{"formula": "baddeleyite-type HfO2", "case": "interstitial copper atom (Cu_i), defect charge of +1", "xc": "HSE06", "remark": "rough, as an atom is too loosely held to be harmonic", "bond-stretching force constant k between Cu and its nearest Hf neighbor [eV/Å²]": 5.9}